Simulation summary

Task: estimate the GGA-PBEsol result for KHgTe (space group C2/m).
Answer: electron effective mass 0.17 electron masses

Task: estimate the GGA-PBEsol result for a sheet of Ge2Bi2Te5.
Answer: electron affinity 4.2 eV